First-principles data

When Mn3Cr3S8 (R-3m) is calculated with r2SCAN, the plasma frequency ω_p is 1.23 eV, the RMS Fermi velocity is 2.02 ×10⁵ m/s, the bulk resistivity × electron mean free path is 75.3 ×10⁻¹⁶ Ω m², the minimum unscreened plasma frequency is 1.12 eV, the largest principal plasma frequency is 1.42 eV and the ρλ product along the best axis is 59.4 ×10⁻¹⁶ Ω m².